DFT results

* Cs3TaTe4 (I-43m, #217): r²SCAN+rVV10 DOS effective mass m_d* of the conduction band 1.4 m_0, effective DOS N_c (T = 300 K) 4.3e+19 cm^-3, energy separation to the next conduction band 0.00 eV, effective mass of a hole (m*_h) 1.3 m_0, valence-band density-of-states effective mass 2.6 m_0, effective valence band density of states (300 K) 1e+20 cm^-3
* Nb4NiB (P4/mcc, #124): r2SCAN average Nb Bader charge 0.64 e, average Ni Bader charge -1.12 e, average B Bader charge -1.44 e
* CrF3 (Pm-3m, #221): HSE06 largest absolute integrated magnetization in any Cr atomic sphere 2.42 Bohr magnetons; vs experiment: CrF3 (rhombohedral VF3 type, R-3c): ordered moment 3 μB (for Cr, neutron diffraction)
* C6H6AsBrO3 (P21/c): r²SCAN+rVV10 VB1–VB2 splitting 0.00 eV
* Rb2CeU2Se6 (C2/m, #12): r²SCAN+rVV10 shifted to the HSE06 gap refractive index in the long-wavelength limit 2.81, ε_inf 7.88, RI at 589 nm 2.04, zero-frequency electronic birefringence Δn(0) 1.330, Δn at 589 nm 0.316, direct absorption edge (α = 1 μm⁻¹) 0.83 eV
* RaVSeS2 (Amm2, #38): r²SCAN+rVV10 NN V–S separation 2.34 Å, NN V–Se separation 2.54 Å, NN Ra–S separation 3.40 Å
* BaMgIrAl2 (P4/mmm, #123): r2SCAN bulk resistivity times mean free path along the axis where the product is largest 38.3 ×10⁻¹⁶ Ω m², spin polarization P of the electric current 14 %
* SrMg2In (P4/nmm, #129): r2SCAN NN Mg–In separation 2.97 Å, NN Sr–In separation 3.41 Å
* C8H12BrNO3 (P1, #1): r²SCAN+rVV10 average volume per atom 9.3 A^3/atom
* C18H14Cl2CoN2 (P2/c, #13): r²SCAN+rVV10 EFG V_zz (N) -5.49 ×10²¹ V/m², N-site field-gradient asymmetry parameter 0.09, magnitude of the N quadrupole coupling constant 2.71 MHz, highest NQR transition frequency for N 2.09 MHz, EFG V_zz (Co) 4.42 ×10²¹ V/m², Co-site field-gradient asymmetry parameter 0.99
* chalcopyrite BeSiN2 (I-42d): GW (G₀W₀@r²SCAN) computed minimum direct energy gap 5.72 eV, quasiparticle residue at the top of the valence band 0.81, Z factor at the conduction band edge 0.85
* Ra2PbO4 (I4/mmm): r2SCAN convex hull distance ΔE_hull 0.0 meV per atom, cohesive energy per atom 4.57 eV atom⁻¹, ρ 9.16 g/cm^3, formation energy E_f calculated with spin–orbit coupling (SOC) -2.088 eV atom⁻¹